Simulation summary

crystal & system & theory & remark & result \\
\hline
non-crystalline In–Ga–Zn oxide with [In]:[Ga]:[Zn] = 4:1:1 & O atom (bonded to 2 In and 1 Ga; 3.13 Å from the defect) at an O vacancy (charge 0; the missing O was bonded to 2 In, 1 Ga and 1 Zn; nearest metals Zn at 1.7 Å, Ga at 1.7 Å, In at 2.4 Å, In at 2.4 Å and Ga at 3.3 Å) & HSE06 on r²SCAN geometries & such values missed their lab check; a learned potential made the glass & nuclear quadrupole coupling constant C_Q of ¹⁷O 5.85 MHz \\
non-crystalline In–Ga–Zn oxide with [In]:[Ga]:[Zn] = 2:3:1 & O atom (bonded to 1 In and 2 Ga; 3.29 Å from the defect) at interstitial H (charge -1; as a hydroxyl; nearest metals Ga at 2.4 Å, Ga at 2.8 Å, Zn at 2.8 Å, In at 2.9 Å and In at 3.1 Å) & LAK on r²SCAN geometries & such values missed their lab check; a learned potential made the glass; it may ionize in a larger cell; metals trap two of the electrons, and in HSE06 such forms are almost never as stable as charge +1; includes a lasting rearrangement of the glass & nuclear quadrupole coupling constant C_Q of ¹⁷O 4.46 MHz \\
amorphous Ga-Zn oxide (Ga:Zn = 1:1) & O atom (bonded to 1 Ga and 2 Zn; 3.05 Å from the defect) at interstitial H (charge -1; as H on metal; nearest metals Zn at 1.6 Å, Zn at 1.8 Å, Ga at 3.1 Å, Ga at 3.1 Å and Zn at 3.3 Å) & HSE06 on r²SCAN geometries & such values missed their lab check; a learned potential made the glass; usually not the lowest form at this charge & nuclear quadrupole coupling constant C_Q of ¹⁷O 5.55 MHz \\
amorphous indium-zinc oxide (1:5 In:Zn) & O atom (bonded to 4 Zn; 3.41 Å from the defect) (the higher in coupling of 2 such) at interstitial H (charge +1; as a hydroxyl; nearest metals Zn at 2.2 Å, Zn at 2.4 Å, Zn at 2.6 Å, Zn at 2.7 Å and In at 2.8 Å) & r²SCAN & such values missed their lab check; a learned potential made the glass & nuclear quadrupole coupling constant C_Q of ¹⁷O 3.16 MHz; electric field gradient asymmetry parameter 0.74 \\
amorphous In-Zn oxide (In:Zn = 1:3) & O atom (bonded to 2 In and 2 Zn; 3.39 Å from the defect) at an O vacancy with one H 3.5 Å away (charge -1; as H on metal; the missing O was bonded to 1 In and 3 Zn; the metals nearest to the vacant site are Zn at 1.5 Å, Zn at 2.0 Å, Zn at 2.1 Å, In at 2.1 Å and In at 3.5 Å) & HSE06 on r²SCAN geometries & such values missed their lab check; a learned potential made the glass; it may ionize in a larger cell; metals trap two of the electrons, and in HSE06 such forms are almost never as stable as charge +1 & nuclear quadrupole coupling constant C_Q of ¹⁷O -2.22 MHz \\
amorphous gallium-zinc oxide (5:1 Ga:Zn) & O atom (bonded to 2 Ga and 1 Zn; 2.91 Å from the defect) at an O vacancy with one H 2.2 Å away (charge -1; as H on metal; the missing O was bonded to 2 Ga and 1 Zn; the metals nearest to the vacant site are Ga at 1.4 Å, Ga at 1.6 Å, Zn at 2.4 Å, Ga at 2.7 Å and Zn at 3.1 Å) & LAK on r²SCAN geometries & such values missed their lab check; a learned potential made the glass; metals trap two of the electrons & nuclear quadrupole coupling constant C_Q of ¹⁷O 4.58 MHz \\
low-density a-InGaZnO₄ (ρ = 5.24 g/cm³) & O atom (bonded to 1 Ga and 2 Zn; 3.24 Å from the defect) at an O vacancy with one H 3.1 Å away (charge -1; as H on metal; the missing O was bonded to 1 In, 2 Ga and 1 Zn; the metals nearest to the vacant site are Zn at 1.6 Å, In at 2.0 Å, Ga at 2.3 Å, In at 3.2 Å and Ga at 3.4 Å) & HSE06 on r²SCAN geometries & such values missed their lab check; a learned potential made the glass; it may ionize in a larger cell; metals trap two of the electrons, and in HSE06 such forms are almost never as stable as charge +1 & nuclear quadrupole coupling constant C_Q of ¹⁷O 4.02 MHz \\
amorphous indium-zinc oxide (5:1 In:Zn) & O atom (bonded to 4 In and 1 Zn at 2.05 to 2.37 Å), defect-free, quenched sample 4 & r²SCAN & such values missed their lab check; a learned potential made the glass; the sign means little, as η is near 1 & nuclear quadrupole coupling constant C_Q of ¹⁷O -1.77 MHz; electric field gradient asymmetry parameter 0.94 \\
In₂O₃ in the amorphous phase & O atom (bonded to 3 In; to 4 In without the defect; 3.48 Å from the defect) at interstitial H (charge +1; as a hydroxyl; nearest metals In at 2.4 Å, In at 2.7 Å, In at 2.7 Å, In at 2.8 Å and In at 2.8 Å) & r²SCAN & such values missed their lab check; a learned potential made the glass & nuclear quadrupole coupling constant C_Q of ¹⁷O -2.73 MHz; electric field gradient asymmetry parameter 0.54 \\
non-crystalline In–Ga–Zn oxide with [In]:[Ga]:[Zn] = 1:1:4 & O atom (bonded to 4 Zn; 2.52 Å from the defect) at an O vacancy (charge 0; the missing O was bonded to 3 Zn; nearest metals Zn at 1.6 Å, Zn at 1.7 Å, Zn at 2.1 Å, Zn at 3.0 Å and Zn at 3.0 Å) & r²SCAN & such values missed their lab check; a learned potential made the glass & nuclear quadrupole coupling constant C_Q of ¹⁷O 1.72 MHz; electric field gradient asymmetry parameter 0.48 \\
amorphous Ga-Zn oxide (Ga:Zn = 1:2) & O atom (bonded to 1 Ga and 3 Zn; 3.33 Å from the defect) at an O vacancy (charge +2; the missing O was bonded to 4 Zn; nearest metals Zn at 1.9 Å, Zn at 2.1 Å, Zn at 2.4 Å, Zn at 3.0 Å and Zn at 3.3 Å) & HSE06 on r²SCAN geometries & such values missed their lab check; a learned potential made the glass; the sign means little, as η is near 1 & nuclear quadrupole coupling constant C_Q of ¹⁷O 3.05 MHz \\
amorphous In-Ga-Zn oxide (In:Ga:Zn = 2:1:2) & O atom (bonded to 3 In and 1 Ga; 3.98 Å from the defect) at interstitial H (charge +1; as a hydroxyl; nearest metals In at 2.5 Å, In at 2.5 Å, In at 2.7 Å, Zn at 3.0 Å and In at 3.3 Å) & LAK on r²SCAN geometries & such values missed their lab check; a learned potential made the glass & nuclear quadrupole coupling constant C_Q of ¹⁷O 4.11 MHz \\